Computed values

| compound | space group | method | result |
|---|---|---|---|
| CoHF3 | Pnma, No. 62 | r²SCAN+U | ΔEf -2.04 eV per atom |
| Sr2NiRh2 | Cmce, No. 64 | r²SCAN, from the Fermi surface | average Drude plasma frequency 3.18 eV |
| Na2Cd3Cl8 | R-3m, No. 166 | HSE06 | computed lowest direct bandgap 5.09 eV |
| Ga3SbTe3 | Cm | r²SCAN+rVV10 | net magnetization 0.00 μ_B/atom |